First-principles data

Within HSE06 on r²SCAN geometries, an H atom (of a hydroxyl; nearest O at 0.992 and 1.73 Å; its O has Zn at 1.90 Å (which has 4 O), In at 2.12 Å (5 O)) at interstitial H (charge -1; as a hydroxyl; nearest metals Zn at 2.5 Å, In at 2.7 Å, In at 2.7 Å, Ga at 2.9 Å and Ga at 3.6 Å) in low-density a-InGaZnO4 model with ρ = 4.75 g·cm⁻³ (remark: such values missed their lab check, which had only other elements; a learned potential made the glass; it may ionize in a larger cell; metals trap two of the electrons, and in HSE06 such forms are almost never as stable as charge +1) is found to have a C_Q(²H) of 0.211 MHz and an asymmetry parameter of the nuclear quadrupole interaction of 0.11. Within DFT-r2SCAN, an H atom (neighbours Zn at 1.55 Å (which has 3 O), Zn at 1.74 Å (3 O); nearest O at 2.37 and 2.41 Å) at an O vacancy holding one H (charge -1; as H on metal; the missing O was bonded to 1 In and 3 Zn; nearest metals Zn at 1.5 Å, Zn at 2.0 Å, Zn at 2.1 Å, In at 2.1 Å and In at 3.5 Å) in a-In-Zn-O (cation ratio In:Zn = 1:3) (remark: such values missed their lab check, which had only other elements; a learned potential made the glass; it may ionize in a larger cell; metals trap two of the electrons, and in HSE06 such forms are almost never as stable as charge +1) is found to have a C_Q(²H) of 0.066 MHz and an asymmetry parameter of the nuclear quadrupole interaction of 0.47.